First-principles data

The neutral Y vacancy (V_Y) in tetragonal yttrium scandium arsenide Y2ScAs2 (space group P4/mbm) (supercell size: 30 atoms) was studied in HLE17, where its DOS near E_F (about ±0.4 eV) equals 0.754 states/eV per atom.

A Cu substitutional on Co (Cu_Co) in tetragonal intermetallic BaCoGa6 (space group P4/mmm) (1 in every 4 substituted) was studied in PBEsol, where its substitution energy E_sub equals -0.09 eV.

hexagonal intermetallic TiTaMo2Co12 (space group P-6m2) was studied in r2SCAN+SOC, where its DOS near E_F (about ±0.4 eV) equals 0.865 states/eV per atom.

A Sb substitutional on P (Sb_P) (site 1 of 7) in monoclinic Ga7AlP7As (space group Cm) (1 in every 14 substituted) was studied in HSE06, where its substitution energy E_sub equals 1.12 eV.